Computed values

r2SCAN predicts that copper iron chromium selenide (CuFeCr₄Se₈) (F-43m) has a G of 35.5 GPa, an E of 92.5 GPa, a Poisson ratio (ν) of 0.30, a ρ of 5.59 g cm⁻³, a K of 78.1 GPa and a universal anisotropic index of 0.09.
r2SCAN predicts that Ho₂SiO₄Se (Pbcm) has an electron occupation of the 5d subshell per holmium atom of 1.3, a Ho 5d-band center vs. VBM (occupied states) of -4.77 eV, an electron occupation of the 3p subshell per silicon atom of 0.8, a Si 3p-band center vs. VBM (occupied states) of -7.02 eV, an electron occupation of the 2p subshell per oxygen atom of 5.0 and an O 2p-band center vs. VBM (occupied states) of -5.43 eV.
r2SCAN predicts that titanium indium aluminum carbide (Ti₄InAlC₂) (P-6m2) has an ε_2^inter(3 eV) of 14 and an ε_2^inter(5 eV) of 11.
r2SCAN gives Y₃Mg₃IrPtCu (P-6) a ρλ figure of merit along the worst transport axis of 30.0 ×10⁻¹⁶ Ω m².
r2SCAN gives magnesium titanium oxide (Mg₂Ti₃O₈) (C2/m) an elastic tensor component C46 of -25.9 GPa.
HSE06 gives rubidium potassium tin bromide (RbKSn₂Br₆) (R3) a calculated band-gap energy of 2.76 eV.
r2SCAN predicts that Ba₁₃Ca₃ intermetallic (Amm2) has a shortest Ca–Ca bond length of 4.21 Å, a shortest Ba–Ba bond length of 4.28 Å and a d_NN(Ba–Ca) of 4.30 Å.
r²SCAN+U gives cadmium manganese chloride (Cd₃Mn₅Cl₁₆) (Cm) a calculated E_g (direct) of 3.71 eV.
r2SCAN predicts that CaMnIrSi2 (I-4m2) has a cell volume per atom of 16.5 A^3/atom.
r2SCAN gives NbFeRuSn intermetallic (F-43m) an absorption cross section per unit volume of a small sphere in water from 400 to 700 nm of 8.2 μm²/μm³ and an absorption cross section per unit volume of a small sphere in water from 700 to 1350 nm of 3.6 μm²/μm³.
HSE06 predicts that Li2AmF6 (P-31m) has a calculated band-gap energy of 3.30 eV.
r2SCAN predicts that neodymium sulfide (Nd₁₀S₁₉) (P4₂/n) has an effective hole mass parallel to the ab plane of 1.3 m0.
r²SCAN + spin-orbit coupling gives Rb2KIrF6 (Fm-3m) a spin-orbit splitting energy Δ_0 of the valence band of 0.76 eV, a spin-orbit-induced spin splitting in the valence band of 0.00 meV, a linear spin-splitting coefficient for holes of 0.00 eV Å, a conduction-electron spin splitting of 0.00 meV and a spin-splitting parameter α of the conduction band of 0.00 eV Å.
r2SCAN predicts that Ta2W (I4/mmm) has a G of 62.3 GPa, an E of 172 GPa, a Poisson ratio (ν) of 0.38, a ρ of 17.5 g cm⁻³, a K of 234 GPa and a universal anisotropic index of 0.33.
r2SCAN gives Zr₂NiAl₃ intermetallic (R-3m) a cell volume per atom of 16.6 A^3/atom.
r2SCAN gives yttrium aluminum germanide (Y₂Al₂Ge₃) (C2/m) a plasma frequency ω_p of 2.61 eV, a Fermi-surface rms average of v_F of 3.12 ×10⁵ m/s, a bulk resistivity × electron mean free path of 26.1 ×10⁻¹⁶ Ω m², a min. plasma freq. of 1.94 eV, a maximum Drude plasma frequency of 3.14 eV and a ρλ along the most favorable axis of 19.4 ×10⁻¹⁶ Ω m².
r2SCAN gives Am₄NiCu₃ intermetallic (Pm) a plasma frequency ω_p of 2.95 eV, a Fermi-surface rms average of v_F of 3.12 ×10⁵ m/s, a bulk resistivity × electron mean free path of 20.6 ×10⁻¹⁶ Ω m², a min. plasma freq. of 2.64 eV, a maximum Drude plasma frequency of 3.25 eV and a ρλ along the most favorable axis of 17.3 ×10⁻¹⁶ Ω m².
r2SCAN predicts that lanthanum palladium tin phosphide (LaPd₂SnP) (P4/nmm) has an ε_2^inter(0.5 eV) of 48, an ε_2^inter(0.75 eV) of 36, an ε_2^inter(1 eV) of 23, an ε_2^inter(1.25 eV) of 18, an ε_2^inter(1.5 eV) of 15 and an ε_2^inter(2 eV) of 14.
r2SCAN predicts that La₂Sn₃ intermetallic (P-1) has an electron occupation of the 5p subshell per tin atom of 2.6 and an E_F-referenced center of mass of the occupied Sn 5p partial DOS of -2.17 eV.
r2SCAN gives Tb3CuSnSe7 (P63) an electron effective mass in the ab plane of 0.97 m0 and a conduction-band effective mass along c of 0.30 m0.
r²SCAN+rVV10 gives potassium strontium samarium bromide (KSrSmBr₆) (P-31c) a mean Bader charge on potassium atoms of 0.86 e, a mean Bader charge on strontium atoms of 1.59 e, a mean Bader charge on samarium atoms of 2.04 e and a mean Bader charge on bromine atoms of -0.75 e.
r2SCAN predicts that ScTi₂Mo intermetallic (P4/mmm) has an average imaginary part of the interband relative permittivity (800–2500 nm) of 36.
r2SCAN gives CoPt₂Zn₈ intermetallic (Immm) a density of states at the Fermi level of 0.30 per eV per atom.
r2SCAN gives V₆AuSn intermetallic (Amm2) an electron occupation of the 5p subshell per tin atom of 3.3 and an E_F-referenced center of mass of the occupied Sn 5p partial DOS of -3.44 eV.